DFT results

r²SCAN+rVV10 gives a surface Ir atom (bonded to 9 Ir, and to Cl and Al of the adsorbate; 0.1 Å above the adsorbate-free surface's top heavy atom) beside intact adsorbed AlMeCl2 on bare Ir(111) slab (adsorption density 0.98 nm⁻²) a d_min(Ir–Ir) of 2.70 Å, a max. Ir-Ir bond distance of 2.81 Å, a d(Ir–Cl_ads) of 2.49 Å and a d(Ir–Al_ads) of 2.92 Å.